Calculated properties

[DFT-r2SCAN] BiPd5Se (P4/mmm): ρλ along the worst axis = 16.0 ×10⁻¹⁶ Ω m²
[DFT-r2SCAN] SnGa3Ag4Ba2 (P-4m2): ρλ along the worst axis = 69.0 ×10⁻¹⁶ Ω m²
[DFT-r2SCAN] Zn2TcTi3 (P4/mmm): ρλ along the worst axis = 33.4 ×10⁻¹⁶ Ω m²
[DFT-r2SCAN] GaNi4Pu2Si3 (P-4m2): ρλ along the worst axis = 50.4 ×10⁻¹⁶ Ω m²
[DFT-r2SCAN] Hf2ScBa3O9 (P-3m1): ρλ along the worst axis = 57.9 ×10⁻¹⁶ Ω m², current spin polarization = -100 %
[DFT-r2SCAN] Sn3Zn2Au4 (C2/m): ρλ along the worst axis = 18.9 ×10⁻¹⁶ Ω m²
[r2SCAN+rVV10] PaCsSe2 (P21/m): ρλ along the worst axis = 427 ×10⁻¹⁶ Ω m², current spin polarization = 97 %
[DFT-r2SCAN] LaY2PdPt2Sn3 (Amm2): ρλ along the worst axis = 45.0 ×10⁻¹⁶ Ω m²
[r2SCAN+rVV10] Tl3Ag2PaSe6 (C2/m): ρλ along the worst axis = 402 ×10⁻¹⁶ Ω m²
[DFT-r2SCAN] Ni4TiZrHfAs4 (Pm): ρλ along the worst axis = 124 ×10⁻¹⁶ Ω m²
[DFT-r2SCAN] HfZrInC (R3m): ρλ along the worst axis = 159 ×10⁻¹⁶ Ω m²
[DFT-r2SCAN] ZnRu3Y4 (P4/mmm): ρλ along the worst axis = 17.1 ×10⁻¹⁶ Ω m²
[DFT-r2SCAN] MnSi3P3 (P21): ρλ along the worst axis = 329 ×10⁻¹⁶ Ω m², current spin polarization = -100 %
[DFT-r2SCAN] Al2NiZr (Pnma): ρλ along the worst axis = 36.4 ×10⁻¹⁶ Ω m²
[DFT-r2SCAN] Ru6Ta5Mg (Immm): ρλ along the worst axis = 16.9 ×10⁻¹⁶ Ω m², current spin polarization = 9 %
[DFT-r2SCAN] Ni6PdPt12 (R-3): ρλ along the worst axis = 12.9 ×10⁻¹⁶ Ω m², current spin polarization = 22 %